- monoclinic ZrO2, Cl substituting for O adjacent to interstitial H, charge -1, spin 1/2, on the O site with 3 Zr at a mean 2.09 Å, about C1 symmetry, nucleus: Cl with 1 H at 2.42 Å, 4 Zr at 2.44 to 2.85 Å and 3 O at 2.55 to 2.77 Å, part of the defect, 2.47 Å from the atom with the most spin: PBEsol on HSE06 geometries ³⁵Cl quadrupole coupling constant 12.2 MHz, spin density integrated over the atom's Voronoi cell 0.019 electrons